Simulation summary

compound, symmetry, case, method, remark, result
tetragonal ZnCN2, I-42d, "N_{i} defect, at the chemical potentials of the host's decomposition phases", r2SCAN with HSE06 band edges, -, energy of formation for net charge +1 with the electron chemical potential at the VBM 1.04 eV
Si5O(PO4)6, R-3, "Nb on Si's site, site 6c at 0 0 0.18", r2SCAN with HSE06 band edges, -, "ZPL energy for hole capture by the 0 charge state 4.20 eV; structural relaxation energy after a defect of charge 0 captures a hole 1.04 eV; mean energy of the phonons coupled to hole capture by a centre of charge 0 114 meV; Huang–Rhys factor S (lower bound, hole capture, q = 0) 9.1; classical barrier height Eb for nonradiative h⁺ capture at q = 0 2.41 eV; emission peak energy for radiative hole capture in charge state 0 3.16 eV"
orthorhombic AuGa, Pnma, -, r2SCAN, -, EFG tensor eigenvalue Vzz for Au -9.21 ×10²¹ V/m²; EFG asymmetry parameter η at the Au site 0.83; abs(CQ) for Au 122 MHz; highest pure quadrupole resonance frequency of gold 67.4 MHz
orthorhombic HfO2, Pbca, negative charge carriers (e⁻), r2SCAN+SOC, -, maximum power factor per unit relaxation time (PF/τ) at 900 K 23 ×10¹⁰ W/(m K² s)
alpha-LiAlSiO4, R3, -, r2SCAN, signs depend on the cell's orientation, clamped-ion electro-optic coefficient r33 0.00 pm/V; clamped-ion electro-optic coefficient r22 -0.02 pm/V; clamped-ion electro-optic coefficient r11 0.00 pm/V; clamped-ion electro-optic coefficient r51 0.00 pm/V; clamped-ion electro-optic coefficient r41 0.00 pm/V; clamped-ion electro-optic coefficient r13 0.00 pm/V
C16H24AgKN4O12, I4/m, holes, HSE06+SOC, "The holes are so heavy that they may hop rather than move in bands, which the calculation assumes", maximum power factor per unit relaxation time (PF/τ) at 300 K 2.6 ×10¹⁰ W/(m K² s); maximum power factor per unit relaxation time (PF/τ) at 600 K 2.7 ×10¹⁰ W/(m K² s); maximum power factor per unit relaxation time (PF/τ) at 900 K 3.7 ×10¹⁰ W/(m K² s)
Er4OsBr4, C2/c, -, r2SCAN+rVV10, -, EFG tensor eigenvalue Vzz for Os 19.2 ×10²¹ V/m²; EFG asymmetry parameter η at the Os site 0.02; abs(CQ) for Os 399 MHz; highest pure quadrupole resonance frequency of osmium 200 MHz
monoclinic La8RuIrPt2, P2/m, 193Ir nuclear gamma resonance (NGR) spectrum, r2SCAN, -, ΔEQ(Ir) 3.57 mm/s; EFG tensor eigenvalue Vzz for Ir 22.1 ×10²¹ V/m²; EFG asymmetry parameter η at the Ir site 0.53
monoclinic KCuVCl5, C2/c, -, HSE06, -, max. abs. magnetic moment per V atom (within atomic spheres) 1.78 Bohr magnetons
wolframite-type MgWO4, -, "Fe_{Mg} defect, under the most favorable growth conditions for the defect", r2SCAN with HSE06 band edges, further charges may be stable, defect formation energy at mid-gap -0.79 eV
tetragonal ordered Mg0.75Cd0.125Zn0.125O, P4/mmm, -, r2SCAN+SOC, -, intrinsic Seebeck coefficient at 900 K with DOS scattering -904 uV/K
monoclinic SiPN3, P2_1, -, r2SCAN, -, √⟨u_a²⟩ of Si at 298 K 0.054 angstrom; rms displacement of Si along the b axis at 298 K 0.051 angstrom; rms vibrational amplitude of silicon in the c direction at 298 K 0.054 angstrom; √⟨u_a²⟩ of P at 298 K 0.051 angstrom; rms displacement of P along the b axis at 298 K 0.049 angstrom; rms vibrational amplitude of phosphorus in the c direction at 298 K 0.050 angstrom
monoclinic Sr2N2Cl, C2/c, -, r2SCAN shifted to the HSE06 gap, -, direct absorption coefficient at 589 nm 29 per μm
hexagonal Zr3Ni2PtAl3, P-62m, -, r2SCAN, -, EFG tensor eigenvalue Vzz for Pt -10.6 ×10²¹ V/m²; EFG asymmetry parameter η at the Pt site 0.00
monoclinic BaMg3TiN4, Cm, -, r2SCAN, -, hole-polaron mass m_pol 2.6 m_e
Ba3Sc(CO3)F7, Cmcm, "neutral C vacancy, C-rich", r2SCAN, -, formation energy of the unrelaxed defect 10.15 eV